bare Ru(0001) compared with AlN(0001) (0.75 ML NH2 and 0.25 ML NH3 on the top-layer Al sites), initial uptake of (benzene)(1,3-cyclohexadiene)ruthenium with no inhibitor, P_prec = 10 Pa | transition-state theory on r2SCAN+rVV10 (no better than guessing on published processes) (remark: this method missed its lab check on sticking probabilities; first steps on ideal surfaces, not a film's selectivity; this approach missed its lab check on selectivity; uptake on AlN may be too low; uptake on Ru(0001) may be too high) | log10 of the uptake selectivity for Ru(0001) over AlN (ratio of rates) at 250 °C 23.0 | log10 of the uptake selectivity for Ru(0001) over AlN (ratio of rates) at 350 °C 19.7